Crystal & Space group & Theory & Remark & Result \\
\hline
Mn$_2$NiIr & I$\bar{4}$m2 & r2SCAN meta-GGA & - & states at the Fermi level 0.52 per eV per atom \\
C$_{17}$H$_{16}$Cl$_2$N$_2$ & P$\bar{1}$ & r2SCAN+rVV10 & - & mean Bader charge (C) 0.13 e; mean Bader charge (H) 0.05 e; mean Bader charge (N) -1.25 e; mean Bader charge (Cl) -0.25 e \\
Cs$_3$CeHo$_2$Te$_6$ & C2/m & r2SCAN+rVV10 & - & net moment without the 4f moments of Ho 0.00 μB per formula unit \\
RbLaSnSe$_3$ & P2$_1$/m & r2SCAN+rVV10 & - & mean Bader basin volume (Rb) 29.6 Å³; mean Bader basin volume (La) 22.3 Å³; mean Bader basin volume (Sn) 26.0 Å³; mean Bader basin volume (Se) 41.0 Å³ \\
Hf$_2$Nb$_3$Ru & P6$_3$/mmc & r2SCAN meta-GGA & - & computed band gap 0.00 eV \\
Ba$_2$AuGa$_3$ & Fmmm & r2SCAN meta-GGA & - & bulk modulus 44 GPa \\
TaCuGa & Amm2 & r2SCAN meta-GGA & - & formation energy -0.22 eV/atom \\
AlBS$_3$ & Cmc2$_1$ & r2SCAN+rVV10 & - & electron mass within layers 0.34 m_e; electron density of states mass 0.97 m_e; effective density of conduction states at 300 K 2.4e+19 per cm³; distance to the next conduction band 0.25 eV; hole mass 1.1 m_e; hole mass within layers 0.77 m_e \\
LiYb$_3$Cd$_2$ & P$\bar{3}$m1 & r2SCAN meta-GGA & - & mean Bader charge (Li) 0.83 e; mean Bader charge (Yb) 0.99 e; mean Bader charge (Cd) -1.90 e \\
KCuTcCl6 & P-31c & HSE06 hybrid DFT & - & computed band gap 1.33 eV \\
SrMg3Zn & P21/m & r2SCAN meta-GGA & elastically unstable & elastic constant (C44) 5.1 GPa; elastic constant (C55) 25.4 GPa; elastic constant (C66) 0.3 GPa; elastic constant (C15) -0.3 GPa; elastic constant (C25) -4.1 GPa; elastic constant (C35) 3.9 GPa \\
Hf$_3$Co$_2$Ir & P4/mmm & r2SCAN meta-GGA & - & sizes of spin moments (with spin-orbit coupling, Co) 1.55 μB; sizes of spin moments (with spin-orbit coupling, Ir) 0.35 μB; net spin moment (with spin-orbit coupling) 2.76 μB per formula unit \\
Th$_3$SnC & Cmcm & r2SCAN meta-GGA & - & mean Bader charge (Th) 1.25 e; mean Bader charge (Sn) -1.63 e; mean Bader charge (C) -2.10 e \\
AgMg2NpO6 & R3 & r2SCAN meta-GGA & - & electrons per atom (filled shells, Ag 4d) 9.8; band centre from the valence band top (filled shells, Ag 4d) -1.69 eV; electrons per atom (filled shells, Np 6d) 1.7; band centre from the valence band top (filled shells, Np 6d) -4.43 eV; electrons per atom (filled shells, Np 5f) 3.5; band centre from the valence band top (filled shells, Np 5f) -2.50 eV \\
Y$_3$Ni$_3$Ir & Cmcm & r2SCAN meta-GGA & - & states at the Fermi level per eV per atom of its element (Y 4d) 0.63; states at the Fermi level per eV per atom of its element (Ni 3d) 0.42; states at the Fermi level per eV per atom of its element (Ir 5d) 0.51 \\
Sc$_4$TiCo$_5$ & P4/mmm & r2SCAN meta-GGA & - & states at the Fermi level 0.35 per eV per atom \\